Computed values

Within r2SCAN with HSE06's shift, amorphous Nb57Ti28Ta15 oxide (remark: a learned potential made the glass) is found to have a theoretical Tauc band gap of 4.14 eV and a n (λ = 633 nm) of 2.243.
amorphous B62Ba33Si5 oxide was studied in r2SCAN with HSE06's shift (remark: a learned potential made the glass), where its theoretical Tauc band gap equals 6.18 eV and its n (λ = 633 nm) equals 1.627.
Within r2SCAN with HSE06's shift, a-Zr0.41Hf0.32Al0.27O1.43N0.29 (remark: a learned potential made the glass) is found to have a theoretical Tauc band gap of 3.92 eV and a n (λ = 633 nm) of 2.188.
Within r2SCAN with HSE06's shift, a-Hf0.59Al0.41O1.56N0.15 (remark: a learned potential made the glass) is found to have a theoretical Tauc band gap of 4.79 eV and a n (λ = 633 nm) of 2.009.